Calculated properties

## hcp Ge (space group P63/mmc)
PBE results
net moment: 0.0 μB per atom

## TaMgS3 (space group Cmcm, #63)
PBE results
net moment: 0.0 μB per atom

## Y2Ca3Te6 (space group R-3m, #166)
r2SCAN+rVV10 results
density: 4.84 g/cm³
energy above competing phases: 35 meV/atom
cohesive energy: 4.54 eV/atom

## CsGaSn2S6 (space group P1)
HSE06 results
calculated band gap: 3.1 eV